With r2SCAN+U+rVV10, we obtain for NaLiMn2Br6 in R3 a formation energy of -1.42 eV/atom.
Calculations on CuO₈P₂Te in P2₁/m, No. 11 with r2SCAN+U yield a formation energy of -1.86 eV/atom.